the (010) monoclinic MgCdHgTe3 surface (space group Cm) (4.6 Å film) was studied in LDA, where its computed band gap equals 2.0 eV.